Computed values

At the SevenNet-l3i5+D3(BJ) (machine-learned potential) level, In substituting for Sn in Ba2ZrSnO6 (P4/mmm) (1 in 4) shows an energy of substitution of 1.72 eV.
According to vdW-DF-C09, Sb<sub>3</sub>GaSeS<sub>3</sub>Te<sub>2</sub> (Cm) has a V/N of 25.7 Å³/atom.
At the PBE+D3(BJ) level, a sheet of Hf2ZrS2Se4 (Cm) (1 layer) shows a formation energy from the elements of -1.35 eV atom⁻¹.
At the DFT-PBE level, MgCdZn<sub>2</sub>O<sub>4</sub> (P3m1) shows a bulk modulus B<sub>0</sub> of 112 GPa.
According to DFT-r2SCAN, neutral V<sub>Ir</sub> in hcp Ir (P6<sub>3</sub>/mmc) (36-atom cell, from the pure elements) (remark: doubtful) has a formation energy of 1.09 eV. When Ir (Fm-3m) is measured, the vacancy formation energy is 1.97 eV.
At the DFT-PBE level, the (100) face of Au<sub>5</sub>Ag (C2/m) (7.2 Å film) shows a ⟨d<sub>NN</sub>⟩ of 2.915 angstrom, a distance between the top and bottom atomic planes of the slab of 4.793 angstrom and a minimum distance between any two atoms of 2.913 angstrom.
According to rVV10, As<sub>2</sub>S<sub>3</sub> (C2/m) has a calculated largest energy gap near the Fermi level of 0.879 eV and a calculated occupied-unoccupied gap of 0.879 eV. In the lab, As2S3 (phase not stated) shows a band gap of 2.6 eV.
According to revPBE, the (100) face of rutile (TiO<sub>2</sub>) (9.2 Å film) has an electron affinity of 5.16 eV. When TiO2 (rutile, P42/mnm) is measured, the electron affinity is 3.9 eV (approximate).